hexagonal AuLuSi in P63mc, #186 by vdW-DF2 -> near-Fermi-level density of states (DOS, window half-width ≈ 0.2 eV) 0.217 states/eV per atom
tetragonal GeRb2Se4Zn in I-42m, #121, -3% biaxial strain in the (100) plane, other dimensions held by DFT-PBEsol -> calculated band gap 1.5 eV